crystal; system; theory; remark; NQCC C_Q for ¹⁷O [MHz]
InGaZnO4 (amorphous, low density, 5.24 g/cm³); O atom (bonded to 1 In and 2 Ga at 1.87 to 2.20 Å), non-defective cell, melt-quench realization 8; LAK on r2SCAN geometries; "such values missed their lab check; a learned potential made the glass"; 5.95